| Crystal | Symmetry | System | Theory | Result |
|---|---|---|---|---|
| RbHgF3 | Pm-3m | - | GW (G0W0 from LDA) | calculated smallest direct gap 4.915 eV |
| ordered W₀.₅Mo₀.₅S₁.₅Se₀.₅ | P3m1, no. 156 | -1% (0001) biaxial strain | PBE+D3(BJ) | hole mass (harmonic mean over directions) 0.792 m_e; energy relative to the unstrained cell 3.145 meV/atom; mean in-plane stress, positive in tension -2.858 GPa |